{"compound": "O⁻ + Mo(OH)⁺ ion-pair channel of gas-phase MoO(OH) under electron impact", "method": "r²SCAN-D4//ωB97X-D3(BJ)", "remark": "not checked against measurements", "0 K thermochemical limit for the reaction [eV]": 12.95}
{"compound": "Cu–Kr pair (neutral atoms, isolated)", "system": "energies in the center-of-mass system, classical scattering by the repulsive branch of the lowest state identified", "method": "scalar-relativistic r²SCAN", "remark": "not checked against measurements", "elastic momentum-transfer cross section Qm at 100 eV [Å²]": 3.77, "elastic momentum-transfer cross section Qm at 300 eV [Å²]": 2.37, "elastic momentum-transfer cross section Qm at 1000 eV [Å²]": 1.35, "elastic momentum-transfer cross section Qm at 3000 eV [Å²]": 0.693}
{"compound": "amorphous In-Ga-Zn-O (In:Ga:Zn = 3:1:2)", "system": "O atom (bonded to 2 In and 1 Ga; 3.49 Å from the defect) at interstitial H (charge -1; as H on metal; nearest metals Ga at 1.7 Å, In at 1.9 Å, Zn at 2.2 Å, Ga at 3.0 Å and In at 3.4 Å)", "method": "r2SCAN", "remark": "not checked against measurements; a learned potential made the glass; the structure isn't a minimum in HSE06; usually not the lowest form at this charge; without the cell's charged background, about 0.2 eV higher per unit of positive charge; with the core hole its sign may differ", "O 1s XPS binding energy shift (initial-state approximation) referenced to the mean of all O sites in the defect-free film [eV]": -0.05, "initial-state ΔBE(O 1s) vs. the same atom without the defect [eV]": -0.10}
{"compound": "SO2 on unpassivated, bare Co(0001)", "system": "adsorbed without dissociation, 1.19/nm²", "method": "rev-vdW-DF2", "shortest bond from adsorbate S to surface Co [angstrom]": 2.13}
{"compound": "ZnInGaO4 (IGZO)", "space_group": "R3m, No. 160", "system": "Mg_i center, ordered cell, q = +2, no phonon-electron scattering, n_def = 1e20 cm⁻³, isotropic average", "method": "HSE06 (partly with r²SCAN force constants) + T-matrix and Boltzmann transport", "remark": "the same calculation in r2SCAN missed its lab check on dopants that give free carriers; the defect's scattering is probably a little low; the real, disordered material conducts heat much less well", "phononic thermal conductivity kph at 200 K [W/m·K]": 32.2, "phononic thermal conductivity kph at 400 K [W/m·K]": 14.7, "phononic thermal conductivity kph at 600 K [W/m·K]": 9.71}
{"compound": "reaction SiH3(CF3)(g) → SiH2(CF3)(g) + H(g)", "method": "CCSD(T)//ωB97X-D3(BJ)", "remark": "not checked against measurements", "0 K bond dissociation energy [eV]": 3.96}
{"compound": "the reaction Ti(CH3)(Cp)* → Ti(Cp)* + CH3* on Si-terminated TiSi(210) (axes b < c < a)", "method": "r²SCAN+rVV10//rev-vdW-DF2", "remark": "the same calculation in rev-vdW-DF2 missed its lab check", "energy barrier for the surface reaction from the adsorbed initial state [eV]": 1.16}
{"compound": "breaking of the germanium-germanium bond in GeH(GeH3)(OH)-GeH3 (a molecular model of germanium) by liquid water", "system": "adduct-free direct route in pure H₂O, 3 explicit waters in addition to the reactants", "method": "ωB97M-V/C-PCM//B3LYP-D4", "remark": "this method missed its lab check", "complexation free energy at 25 °C (reactant complex minus separated reactants) [kJ mol⁻¹]": 21.8, "relative Gibbs free energy of TS1 (Ge-O bond making, Ge-Ge bond breaking, 25 °C, separated reactants = 0) [kJ mol⁻¹]": 151.2, "relative free energy of the post-cleavage intermediate carrying a new group on its center (25 °C, sum of isolated reactants set to zero) [kJ mol⁻¹]": 135.7, "Gibbs free energy of the product complex relative to the separated reactants at 25 °C [kJ mol⁻¹]": 14.6}
{"compound": "BH2OC(CF3)(CHC(CF3)(O))* → BHOC(CF3)(CHC(CF3)(O))* + H* on Cu(111)", "method": "harmonic transition-state theory on optB88-vdW//rev-vdW-DF2", "remark": "the same calculation in rev-vdW-DF2 missed its lab check on barriers", "log10 kf(200 °C) in s⁻¹": 10.1, "log10 kf(300 °C) in s⁻¹": 10.7, "log10 kf(400 °C) in s⁻¹": 11.1, "log10(k_rev/s⁻¹) at 300 °C, per site at unit coverages": 10.8, "log10 of the reaction probability per incident gas molecule at 300 °C": -4.7}
{"compound": "bare (100) face of TiN", "system": "RuO4 adsorbed on a full inhibitor layer of ethanethiol (bound by EtSH → C2H5S* + ½ H2; 5.0 per nm²), less one molecule per cell,, lateral cell area: 1.78 nm²", "method": "transition-state theory on rev-vdW-DF2//r²SCAN+rVV10", "remark": "not checked against measurements; with estimated vibrations", "activation energy for molecular desorption from the Arrhenius equation at 250 °C [eV]": 5.62, "log10[k_des,mol (s⁻¹)] at 150 °C": -49.1, "log10[k_des,mol (s⁻¹)] at 250 °C": -36.3, "log10[k_des,mol (s⁻¹)] at 350 °C": -27.6}
{"compound": "Hf2Si2O5N2 in non-crystalline form", "system": "reaction Si-N + H2O → Si-OH + H-N of one molecule with one Si-N bond, min. found across such bonds", "method": "PBE0-D3(BJ) on r²SCAN+rVV10 geometries", "remark": "the same calculation in r2SCAN+rVV10 missed its lab check on reaction energies; a learned potential made the glass; the search is unsure in glasses with a metal", "energy change on reaction, starting from the free gas and the gas-free glass (negative when favoured) [eV]": -2.32}
{"compound": "H2 on free-standing monolayer MoS2 with 1/16 of the top-layer S atoms removed", "system": "adsorbed without dissociation, 0.72/nm²", "method": "r²SCAN+rVV10", "remark": "at best metastable, as a reacted form is lower in r2SCAN+rVV10", "minimum nonbonded H(ads)···S(surf) distance [angstrom]": 3.19, "largest change in hydrogen-hydrogen bond length on adsorption [angstrom]": 0.002}
{"compound": "cyclic surface species [CH2CH2CH2CHCH] on the Si termination of NiSi2(111)", "method": "optB88-vdW//rev-vdW-DF2", "remark": "the same calculation in rev-vdW-DF2 missed its lab check on binding energies", "harmonic free energy of adsorption at 10 Pa and 200 °C [eV]": 0.14, "harmonic free energy of adsorption at 10 Pa and 300 °C [eV]": 0.42, "harmonic free energy of adsorption at 10 Pa and 400 °C [eV]": 0.71}
{"compound": "CoSi2(111) (bare, Si-Co-Si termination)", "system": "Zn atom (in C2H5Zn; bonded to C, and to 3 Si and 2 Co of the surface) of reacted ZnEt2 (split into C2H5Zn (on Co and Si) and C2H5 (on Si)), surface coverage 0.91 nm⁻²", "method": "RPBE ΔSCF on r²SCAN+rVV10 geometries", "remark": "its lab check passed, but had no case like this; its calibration, in a metal, may not carry over; other products may be lower", "Zn 2p3/2 core-level binding energy (CLBE, Fermi-level reference, aligned to one measured peak) [eV]": 1020.87}
{"compound": "bare Ru(0001) slab", "system": "tricarbonyl(trimethylenemethane)ruthenium adsorbed on a full inhibitor layer of 1-hexyne (bound by BuCCH → C6H9* + ½ H2; 6.3 per nm²), supercell area 1.57 nm², p_gas = 10 Pa", "method": "transition-state theory on r²SCAN+rVV10", "remark": "not checked against measurements; with estimated vibrations", "base-10 logarithm of the equilibrium fractional coverage of the intact adsorbate at 250 °C, without reactions": -10.8}
{"compound": "rutile TiO2 with 2 Al for Ti and 1 O vacancy in 12 formula units", "system": "one quasi-random cell, stress-free, space group P1", "method": "DD-PBE0 on r²SCAN+rVV10 geometries", "remark": "not checked against measurements", "calculated band gap [eV]": 3.32}
{"compound": "amorphous In-Ga-Zn-O (In:Ga:Zn = 2:1:1)", "system": "Ga atom (bonded to 4 O; 3.67 Å from the defect) at an O vacancy holding one H (charge -1; as H on metal; the missing O was bonded to 1 In, 1 Ga and 1 Zn; nearest metals In at 2.2 Å, In at 2.6 Å, Ga at 3.3 Å, Zn at 3.6 Å and Ga at 3.8 Å)", "method": "r2SCAN", "remark": "not checked against measurements; a learned potential made the glass; it may ionize in a larger cell; metals trap two of the electrons, and in HSE06 such forms are almost never as stable as charge +1; includes a lasting rearrangement of the glass; without the cell's charged background, about 0.2 eV higher per unit of positive charge; with the core hole its sign may differ", "Ga 1s XPS binding energy shift (initial-state approximation) referenced to the mean of all Ga sites in the defect-free film [eV]": -0.13, "initial-state ΔBE(Ga 1s) vs. the same atom without the defect [eV]": -0.10}
{"compound": "bare W(110) slab", "system": "Mo(CO)6 adsorbed on a full inhibitor layer of butyltrihydroxysilane (bound by Si(nBu)(OH)3 → SiC4H11O3* + ½ H2; 5.4 per nm²), supercell area 1.48 nm², p_gas = 10 Pa", "method": "transition-state theory on r²SCAN+rVV10", "remark": "not checked against measurements; with estimated vibrations", "base-10 logarithm of the equilibrium fractional coverage of the intact adsorbate at 250 °C, without reactions": -9.3}
{"compound": "CNTi2", "space_group": "I41/amd, No. 141", "system": "vacancy-mediated migration of Co, atomically ordered alloy, impurity substituting for titanium and paired with a vacant titanium site", "method": "PBEsol on r²SCAN geometries", "remark": "not checked against measurements", "impurity–vacancy binding energy (positive if attractive) [eV]": 0.25}
{"compound": "reaction Rh(MeCp)(chd)* + O* → Rh(cyclo[C(CH2)CHCHCHCH])(chd)* + OH* on Rh(211)", "system": "chd: 1,3-cyclohexadiene", "method": "optB88-vdW//rev-vdW-DF2", "remark": "this method puts whole depositions too far uphill; a bond is so stretched that an adsorbate may be little more than its pieces", "ΔE of reaction with adsorbates at infinite separation [eV]": -1.67}
{"compound": "α-cristobalite SiO2(101) slab terminated by single silanols at a coverage of 4.9 nm⁻²", "system": "reaction O-H* + HfCl4 → O-HfCl3* + HCl, lateral cell area: 1.63 nm²", "method": "r²SCAN+rVV10", "H–Cl separation at the saddle point for the bond that forms [angstrom]": 1.52, "Hf–O separation at the saddle point for the bond that forms [angstrom]": 1.90, "dTS(O–H) of the bond cleaved in the reaction [angstrom]": 1.25, "dTS(Hf–Cl) of the bond cleaved in the reaction [angstrom]": 2.61, "lower limit of the transition-state imaginary frequency [cm⁻¹]": 117, "ΔE_ZPE of the transition state with respect to the isolated reactants [eV]": -0.09}
{"compound": "gas-phase electron–SnCl(NH2) collision process yielding the Sn(NH2)⁺ fragment ion, a neutral Cl atom and 2 free electrons", "method": "ωB97M-V//ωB97X-D3(BJ)", "remark": "not checked against measurements", "0 K thermochemical limit for the reaction [eV]": 10.69}
{"compound": "(01-12) facet of InF3", "system": "reaction In* + F* + CH3OH(g) → In(OCH3)* + HF(g) at a top In atom (originally bonded to 6 F), lateral cell area of 1.17 nm²", "method": "RPBE//r²SCAN+rVV10", "remark": "not checked against measurements", "ligand-uptake reaction energy [eV]": 0.34}
{"compound": "Ge4Y3", "space_group": "Cmcm, No. 63", "system": "r²SCAN geometry, a < b < c setting", "method": "PBEsol", "⟨vF⟩ [×10⁵ m/s]": 5.10}
{"compound": "Na2Si2O5 in non-crystalline form", "system": "reaction Si-O + H2O → Si-OH + H-O of one molecule with one Si-O bond, one representative 1.58 Å bond forming angles of 92°, 108° and 132° at O, with 4 O ligands on the attacked Si and 1 Si and 3 Na on the leaving O", "method": "r²SCAN+rVV10", "remark": "not checked against measurements; a learned potential made the glass; other bonds change too; the search is unsure in glasses with a metal", "pre-reactive complex energy relative to the separated reactants (free molecule and empty glass) [eV]": 0.10}
{"compound": "otherwise hydrogen-saturated 2×1 silicon (001) surface", "system": "band of the symmetric Si-H stretch of SiH3 bonded to Si (one mode per cell) at the reacting site after the step Si2H6(g) → Si2H5* + H* (at the two atoms of one dimer (bare Si and bare Ge)), lateral cell size 2.4 nm²", "method": "PBEsol", "remark": "not checked against measurements; the product may have lower forms; rough, from few k-points", "in-plane IR intensity per cell (x + y) [km/mol]": 50}
{"compound": "gaseous [Al(tBu)3]2", "method": "PBE0-D3(BJ)", "molecular dipole moment [D]": 0.01, "ε_HOMO [eV]": -6.40, "calculated HOMO-LUMO energy gap [eV]": 6.10, "zero-point energy (ZPE) [kJ mol⁻¹]": 1907.3, "S⦵(298 K) [J/(mol K)]": 934, "harmonic wavenumber of the most intense infrared absorption [cm⁻¹]": 2993}
{"compound": "the gas-phase reaction GaCl2(OCH2CF3) → GaCl2 + OCH2CF3", "method": "a collision-limit estimate on CCSD(T)//PBE0-D3(BJ)", "remark": "not checked against measurements", "log10(k∞,max/s⁻¹) at 200 °C": -22.6, "log10(k∞,max/s⁻¹) at 300 °C": -15.1, "log10(k∞,max/s⁻¹) at 400 °C": -9.9}
{"compound": "alpha-aluminium oxide", "space_group": "R-3c, No. 167", "system": "Fe_Al center, spin magnetic moments of 4 and 5 μB in charge states +1 and 0, respectively, metastable in charge state +1", "method": "HISS + one-dimensional multiphonon theory with HSE06 coupling", "remark": "other routes probably dominate; such values missed their lab check badly, and real capture can be far faster", "hole capture cross section by direct multiphonon emission at 300 K for the defect in charge state 0 [cm²]": 1.2e-18}
{"compound": "amorphous InGaO_x (In/Ga = 3/1)", "system": "O atom (of a hydroxyl; neighbours In at 2.18 Å (which has 5 O), In at 2.25 Å (5 O), In at 2.29 Å (6 O); H at 1.007 Å; 1.01 Å from the defect) at interstitial H (charge +1; as a hydroxyl; nearest metals In at 2.5 Å, In at 2.7 Å, In at 2.7 Å, Ga at 2.8 Å and Ga at 2.9 Å)", "method": "r2SCAN", "remark": "such values missed their lab check; a learned potential made the glass; includes a lasting rearrangement of the glass", "NQCC C_Q for ¹⁷O [MHz]": -4.33, "electric-field-gradient (EFG) asymmetry η": 0.57}
{"compound": "aqueous conversion of [Zr(NH3)(OH)2(H2O)5]²⁺ (dodecahedral, singlet) to [Zr(NH3)(OH)2(H2O)3]²⁺ (octahedral, singlet)", "system": "equation balanced using liquid H2O", "method": "PBE0-D3(BJ)/SMD//B3LYP-D4 with no outer waters", "remark": "not checked against measurements", "standard-state Gibbs free energy change (25 °C) [kJ mol⁻¹]": -26.7}
{"compound": "Si-N bond breaking by acid hydrolysis (H3O⁺ in water, Si3N4 cluster model Si(NHSiH3)2(NH2)-NH2)", "system": "3 added explicit waters, c(etchant) = 1 mol/L, along the associative path", "method": "r²SCAN-D4/SMD//B3LYP-D4", "remark": "this method missed its lab check; the vibrations don't confirm a saddle", "relative Gibbs energy of TS1 (Si-O formation, 25 °C, separated reactants taken as zero) [kJ mol⁻¹]": 6.8}